DFT results

At the HSE level, H at an interstitial site in amorphous In-Ga oxide (In:Ga = 2:1 at. ratio) (N = 180 atoms, sample 2, EF − E_CBM = 0, with respect to ½H2) (remark: a learned potential made the glass; not checked against measurements; includes a lasting rearrangement of the glass) shows a defect formation energy at the lowest-energy site (q = -1, OH beside two trapped electrons) of 0.63 eV.
At the r²SCAN level, H at an interstitial site in amorphous In-Zn oxide (In:Zn = 1:5 at. ratio) (averaged over samples, Fermi level at EC, chemical potential from ½H2) (remark: a learned potential made the glass; not checked against measurements) shows a lowest defect formation energy over all sites, charge state +1 of -1.29 eV and a most-stable-site formation energy (charge -1, only hydridic H counted at -1) of 0.89 eV.
At the DD-PBE0 level, a-InGaZnO4 (cooled at 270 K/ps) with interstitial H (N = 168 atoms, sample 7, EF − E_CBM = 0, with respect to ½H2) (remark: a learned potential made the glass; not checked against measurements; includes a lasting rearrangement of the glass) shows a defect formation energy at the lowest-energy site (q = -1, OH beside two trapped electrons) of 0.01 eV.
According to DD-PBE0, O-site vacancy in amorphous quaternary In–Ga–Zn–O, In:Ga:Zn = 3:2:1 (N = 174 atoms, sample 3, EF − E_CBM = 0, with respect to ½O2) (remark: a learned potential made the glass; not checked against measurements) has a lowest defect formation energy over all sites, charge state +2 of 2.71 eV and a lowest defect formation energy over all sites, charge state 0 of 2.67 eV.
According to DD-PBE0, missing oxygen atom in amorphous In-Ga oxide with an In-to-Ga atomic ratio of 1:2 (N = 180 atoms, sample 2, EF − E_CBM = 0, with respect to ½O2) (remark: a learned potential made the glass; not checked against measurements) has a lowest defect formation energy over all sites, charge state 0 of 2.48 eV.
At the HSE level, interstitial H in amorphous In-Ga-Zn oxide (In:Ga:Zn = 10:1:1) (177-atom sample no. 7, Fermi level at the conduction band minimum, against ½H2) (remark: a learned potential made the glass; not checked against measurements; includes a lasting rearrangement of the glass) shows a defect formation energy at the lowest-energy site (q = -1, OH beside two trapped electrons) of -0.18 eV.
According to HISS, interstitial H in amorphous In-Ga-Zn oxide (In:Ga:Zn = 2:3:1) (174-atom sample no. 3, Fermi level at the conduction band minimum, against ½H2) (remark: a learned potential made the glass; not checked against measurements) has a lowest defect formation energy over all sites, charge state +1 of -0.52 eV, a most-stable-site formation energy (charge -1, only hydridic H counted at -1) of 0.12 eV and a defect formation energy at the lowest-energy site (q = -1, OH beside two trapped electrons) of -0.37 eV.
At the DD-PBE0 level, missing oxygen atom in amorphous Ga-Zn oxide with an Ga-to-Zn atomic ratio of 5:1 (N = 174 atoms, sample 1, EF − E_CBM = 0, with respect to ½O2) (remark: a learned potential made the glass; not checked against measurements) shows a lowest defect formation energy over all sites, charge state 0 of 2.87 eV.
According to DD-PBE0, hydrogen interstitial (H_i) in a-In-Ga-Zn-O with In:Ga:Zn = 1:1:4 (N = 156 atoms, sample 1, EF − E_CBM = 0, with respect to ½H2) (remark: a learned potential made the glass; not checked against measurements) has a lowest defect formation energy over all sites, charge state +1 of -0.54 eV, a most-stable-site formation energy (charge -1, only hydridic H counted at -1) of 0.47 eV and a defect formation energy at the lowest-energy site (q = -1, OH beside two trapped electrons) of -0.34 eV.
At the HISS level, H at an interstitial site in amorphous In-Ga oxide (In:Ga = 3:1 at. ratio) (N = 180 atoms, sample 4, EF − E_CBM = 0, with respect to ½H2) (remark: a learned potential made the glass; not checked against measurements) shows a lowest defect formation energy over all sites, charge state +1 of -0.84 eV, a most-stable-site formation energy (charge -1, only hydridic H counted at -1) of 0.46 eV and a defect formation energy at the lowest-energy site (q = -1, OH beside two trapped electrons) of 0.46 eV.
At the HSE06 (relaxed in HSE06) level, hydrogen interstitial (H_i) in a-In-Ga-Zn-O with In:Ga:Zn = 4:2:3 (N = 168 atoms, sample 5, EF − E_CBM = 0, with respect to ½H2) (remark: a learned potential made the glass; not checked against measurements; includes a lasting rearrangement of the glass) shows a defect formation energy at the lowest-energy site (q = -1, OH beside two trapped electrons) of 0.34 eV.